Calculated properties

BCl3 adsorbed on α-cristobalite SiO2(101) with 4.9 Si-CH3 per nm², coverage 0.61 per nm², intact by r²SCAN+rVV10 → deformation energy of the surface 0.00 eV, deformation energy of the adsorbate 0.00 eV, interaction energy of the deformed adsorbate and surface -0.25 eV, nonlocal dispersion term of the adsorption energy -0.18 eV, zero-point energy change on adsorption 0.01 eV, highest harmonic wavenumber of the adsorbate 952 cm-1
SiMe3F adsorbed on Si(100)-(2×1), with one H on each dimer atom, non-dissociative adsorption, θ = 0.85 nm⁻² by r²SCAN+rVV10 → deformation energy of the surface 0.01 eV, deformation energy of the adsorbate 0.01 eV, interaction energy of the deformed adsorbate and surface -0.35 eV, nonlocal dispersion term of the adsorption energy -0.25 eV
SiBr4 adsorbed on hydroxylated monoclinic HfO2(-111), with 2.3 terminal OH and 2.3 bridging OH per nm², coverage 0.76 per nm², intact by r²SCAN+rVV10 (remark: partly dissociated, with a bond stretched by over 18%; distant slab atoms move, so it may depend on the cell's size; at best metastable, as a reacted form is lower in r2SCAN+rVV10) → deformation energy of the surface 3.67 eV, deformation energy of the adsorbate 3.84 eV, interaction energy of the deformed adsorbate and surface -9.26 eV, nonlocal dispersion term of the adsorption energy -0.74 eV, zero-point energy change on adsorption 0.03 eV, highest harmonic wavenumber of the adsorbate 689 cm-1
PH3 adsorbed on bare TiN(100), coverage 0.86 per nm², intact by r²SCAN+rVV10 (remark: the program warned about an electronic state) → deformation energy of the surface 0.06 eV, deformation energy of the adsorbate 0.02 eV, interaction energy of the deformed adsorbate and surface -0.76 eV, nonlocal dispersion term of the adsorption energy -0.20 eV, zero-point energy change on adsorption 0.06 eV, highest harmonic wavenumber of the adsorbate 2397 cm-1